[HISS] Si vacancy near the interface of SiO2 on the (1-100) face of 4H-SiC, 1.1 Å into 4H-SiC from interface 2, site bonded to 3 C + 1 O (remark: one site in one model; a metastable level in HSE06; includes a wider rearrangement of the stack; its rebonding leaves an atom further out short of a bond; a broken-symmetry spin state; the same calculation in HSE06 missed its lab check): defect level (-1/-2) above EV of 4H-SiC = 2.70 eV
[HSE06] near-interface hydrogen interstitial in Al2O3/4H-SiC(0001), 0.2 Å into the amorphous Al2O3 from interface 2, the C face, (000-1), of 4H-SiC against Al2O3, bonded to 1 C at charge +1, bonded to 1 C at charge -1 (remark: one site in one model; includes a wider rearrangement of the stack; not converged with the cell's size; this method missed its lab check): defect level (+1/-1) above EV of 4H-SiC = 0.58 eV, EC − ε(+1/-1) of 4H-SiC = 2.56 eV, thermodynamic transition level ε(+1/-1) relative to the valence band maximum of amorphous Al2O3 = 3.00 eV, Ec − E(+1/-1), amorphous Al2O3 = 2.43 eV